{"compound": "CuO", "space_group": "P4₂/mmc", "method": "PBEsol", "density of states within about 0.2 eV of the Fermi level [states/eV per atom]": 0.559, "mean Fermi velocity [10⁵ m/s]": 2.969}